compound; space group; case; functional; average DOS within approximately ±0.4 eV of the Fermi level [states/eV per atom]
InRu₄Nb₃; #166; -; HSE12s; 0.802
Pt2NiAgCu8; P2/m; neutral C interstitial, 24-atom cell; DFT-PBEsol; 0.340